Simulation summary

According to r2SCAN, the sigma-17 [1-10] symmetric tilt boundary on (223) in face-centred cubic Au has a minimum Au-Au distance of 2.79 Å.